compound	case	functional	remark	height of P relative to the top atomic plane of the clean surface [Å]	shortest P–Ru distance [Å]	shortest P–Al distance [Å]	P Bader charge [e]
P at a subsurface interstitial site of the Al/Ru-terminated RuAl(110) surface	1.3 × 10¹⁴ P atoms/cm², most stable position in the 2.15–4.3 Å depth range	rev-vdW-DF2	a host atom moved far off its site; metastable, as a structure with a displaced host atom lies lower	-2.95	2.15	2.31	-0.86